Simulation summary

With PBEsol, we obtain for Ti3Pt3Ge2Si (Imm2) a calculated lowest direct band-gap energy E_dir of 1.058 eV.